Computed values

Compound; Symmetry; Case; Theory; Remark; Result
rhombohedral YHfN2; R-3m, No. 166; dilute W solute; r2SCAN; -; "heat of solution of W 1.79 eV; heat of solution of W at saturation 1.79 eV; change of volume by one atom of W -4.0 Å³"
AgScS2; R3m; -; HSE06; -; calculated band gap 2.16 eV
rhombohedral CaBi2Se4; R-3m, No. 166; -; r²SCAN+rVV10; -; exfoliation energy 17.9 meV/Å²
β-Sn2P2O7; P-1, No. 2; -; r2SCAN; -; formation energy -2.06 eV per atom
tetragonal Pb3GeTe4 (210); P4/mmm, No. 123; -; r²SCAN+rVV10; perhaps lowered by a distortion; surface energy 0.33 J/m²
příbramite (CuSbSe2); -; neutral Cu-site vacancy (VCu); r2SCAN; -; change of the net moment by a vacancy 0.00 μB
orthorhombic W2CoB2 (112); Immm, No. 71; -; r2SCAN; -; adsorption energy of whole N2 in r2SCAN -0.81 eV
BaPd3Cu2; P6/mmm; (21-32) surface; PBEsol; -; work function 3.83 eV